Calculated properties

formula; system; theory; remark; C 1s photoelectron peak shift on the binding-energy scale, taking C bonded to 3 H and one C in vapor-phase TEMAH as zero [eV]
hydroxyl-covered monoclinic ZrO2(001) with a bridging OH density of 7.5 × 10¹⁴ cm⁻²; "C atom (in C6H16HfN2; bonded to 3 H and C; C-C 1.52 Å) of the adsorbed product of the step O-H* + O-Hf(NEtMe)3* → (O)2Hf(NEtMe)2* + HNEtMe (earlier: Hf(NEtMe)4 binds at O-H and loses NEtMe as HNEtMe), coverage 0.93 per nm²"; PBEsol ΔSCF on r2SCAN+rVV10 geometries; "not checked against measurements; the product may have lower forms"; -0.04